Simulation summary

Crystal & Space group & Case & Method & Remark & Result \\
\hline
Ta8Pt & I4/mmm & (100) surface, 14.4 Å film & optB88-vdW & - & D(E) averaged from about 0.2 eV below to about 0.2 eV above E$_F$ 0.933 states/eV per atom \\
(110)-oriented Cu$_2$Ti$_3$ surface & I4/mmm & 6.5-Å-thick slab & r²SCAN & - & D(E) averaged from about 0.2 eV below to about 0.2 eV above E$_F$ 0.933 states/eV per atom \\
V8Cr & I4/mmm & - & HSE & - & D(E) averaged from about 0.2 eV below to about 0.2 eV above E$_F$ 1.175 states/eV per atom \\
(010)-oriented YLa$_5$As$_6$ surface & C2/m & 19.3-Å-thick slab & r²SCAN & - & D(E) averaged from about 0.2 eV below to about 0.2 eV above E$_F$ 0.130 states/eV per atom \\
(100)-oriented Ga$_2$Pd$_2$Ba$_3$ surface & Immm & 10.9-Å-thick slab & r2SCAN+SOC & - & D(E) averaged from about 0.2 eV below to about 0.2 eV above E$_F$ 0.650 states/eV per atom \\
Zr4CoPd & P4/mcc & (101) surface, 8.2 Å film & r²SCAN & - & D(E) averaged from about 0.2 eV below to about 0.2 eV above E$_F$ 1.038 states/eV per atom \\
(001)-oriented Ni$_2$PtCo$_2$ surface & C2/m & 12.1-Å-thick slab & HSEsol & doubtful: the run may have ended in a false, metastable or unconverged electronic or spin state & D(E) averaged from about 0.2 eV below to about 0.2 eV above E$_F$ 0.267 states/eV per atom; spin polarisation in the vicinity of the Fermi level -23.45 %; maximum site-projected spin moment 2.454 μ_B \\
HfPdNiAl & P-6m2 & (11-20) surface, 4.1 Å film & DFT-LDA & - & D(E) averaged from about 0.2 eV below to about 0.2 eV above E$_F$ 0.790 states/eV per atom \\
Mg2Zn3Al2 & C2/m & (100) surface, 9.1 Å film & HSE & - & D(E) averaged from about 0.2 eV below to about 0.2 eV above E$_F$ 0.228 states/eV per atom \\
(100)-oriented Ga$_4$Ti$_2$La surface & I4/mmm & 3.4-Å-thick slab & r2SCAN+SOC & - & D(E) averaged from about 0.2 eV below to about 0.2 eV above E$_F$ 1.509 states/eV per atom \\
(010)-oriented Ni$_5$PdFe$_6$ surface & Cmmm & 5.3-Å-thick slab & HSE & - & D(E) averaged from about 0.2 eV below to about 0.2 eV above E$_F$ 0.235 states/eV per atom; spin polarisation in the vicinity of the Fermi level 7.52 %; maximum site-projected spin moment 3.406 μ_B \\
Au8In & C2/m & - & GGA-PBEsol & doubtful & D(E) averaged from about 0.2 eV below to about 0.2 eV above E$_F$ 0.324 states/eV per atom \\
(010)-oriented In$_3$B$_2$PAs$_4$ surface & Imm2 & 7.6-Å-thick slab & GGA-PBEsol & - & D(E) averaged from about 0.2 eV below to about 0.2 eV above E$_F$ 0.200 states/eV per atom \\
(11-20)-oriented AlPtSr$_2$ surface & R3m & 4.3-Å-thick slab & GGA-PBEsol & doubtful & D(E) averaged from about 0.2 eV below to about 0.2 eV above E$_F$ 0.608 states/eV per atom \\
GaCo$_4$Sc$_5$ & P4/mmm & - & r²SCAN & - & D(E) averaged from about 0.2 eV below to about 0.2 eV above E$_F$ 0.372 states/eV per atom; spin polarisation in the vicinity of the Fermi level 11.84 %; maximum site-projected spin moment 1.256 μ_B \\
LaYAgCu & F-43m & (110) surface, 10.2 Å film & r²SCAN & - & D(E) averaged from about 0.2 eV below to about 0.2 eV above E$_F$ 0.912 states/eV per atom \\
VNbSb$_4$ & Cm & - & vdW-DF2 & - & D(E) averaged from about 0.2 eV below to about 0.2 eV above E$_F$ 0.213 states/eV per atom \\
(101)-oriented AlGa$_4$Ni$_5$ surface & P4/mmm & 8.5-Å-thick slab & GGA-PBEsol & - & D(E) averaged from about 0.2 eV below to about 0.2 eV above E$_F$ 0.605 states/eV per atom \\
(010)-oriented TiRb$_2$F$_5$ surface & Immm & 6.3-Å-thick slab & PBEsol+SOC & - & D(E) averaged from about 0.2 eV below to about 0.2 eV above E$_F$ 0.531 states/eV per atom; maximum site-projected spin moment 0.812 μ_B; maximum absolute local orbital moment 0.031 μ_B \\
CaYSeS & R3m & (11-20) surface, 5.9 Å film & r2SCAN+rVV10 & - & D(E) averaged from about 0.2 eV below to about 0.2 eV above E$_F$ 0.453 states/eV per atom \\
VTiN & P3m1 & - & optB86b-vdW & - & D(E) averaged from about 0.2 eV below to about 0.2 eV above E$_F$ 0.423 states/eV per atom; average Fermi velocity 2.177 10⁵ m/s \\
(001)-oriented Sn$_2$InAu$_8$ surface & C2/m & 19.3-Å-thick slab & GGA-PBEsol & doubtful: the cells may differ in a second way, such as a distortion that only some of them made, so their differences needn't come from the stated change & D(E) averaged from about 0.2 eV below to about 0.2 eV above E$_F$ 0.378 states/eV per atom \\
NbCrN & P4/nmm & (101) surface, 11.1 Å film & HISS & - & D(E) averaged from about 0.2 eV below to about 0.2 eV above E$_F$ 0.306 states/eV per atom \\
Nb$_3$Ti & Fm-3m & - & HSE & - & D(E) averaged from about 0.2 eV below to about 0.2 eV above E$_F$ 1.468 states/eV per atom; average Fermi velocity 4.831 10⁵ m/s \\
Hf$_2$PSe$_2$ & R-3m & - & r2SCAN+D3(BJ) & - & D(E) averaged from about 0.2 eV below to about 0.2 eV above E$_F$ 0.279 states/eV per atom \\
In$_2$FeS$_4$ & I-42m & - & r²SCAN & - & D(E) averaged from about 0.2 eV below to about 0.2 eV above E$_F$ 0.076 states/eV per atom; spin polarisation in the vicinity of the Fermi level -100 %; maximum site-projected spin moment 3.338 μ_B \\
TaCrAlC & P63mc & - & AM05 & - & D(E) averaged from about 0.2 eV below to about 0.2 eV above E$_F$ 0.562 states/eV per atom \\
Fe3Ir & - & (100) film, about 8 Å thick ({0001} on the underlying hexagonal axes) & r²SCAN & - & D(E) averaged from about 0.2 eV below to about 0.2 eV above E$_F$ 1.225 states/eV per atom; spin polarisation in the vicinity of the Fermi level -41.36 %; maximum site-projected spin moment 2.967 μ_B \\
(010)-oriented InAuSr surface & Pnma & 9.5-Å-thick slab & DFT-LDA & - & D(E) averaged from about 0.2 eV below to about 0.2 eV above E$_F$ 0.477 states/eV per atom \\
GaCu$_2$PdSc$_4$ & R-3m & - & HSE & - & D(E) averaged from about 0.2 eV below to about 0.2 eV above E$_F$ 0.573 states/eV per atom \\
(11-20)-oriented GaPdO$_2$ surface & R-3m & 13.2-Å-thick slab & HSE & - & D(E) averaged from about 0.2 eV below to about 0.2 eV above E$_F$ 0.064 states/eV per atom \\
IrCo5Ni & I4mm & (100) surface, 3.8 Å film & r²SCAN & - & D(E) averaged from about 0.2 eV below to about 0.2 eV above E$_F$ 0.907 states/eV per atom; spin polarisation in the vicinity of the Fermi level -59.22 %; maximum site-projected spin moment 2.132 μ_B \\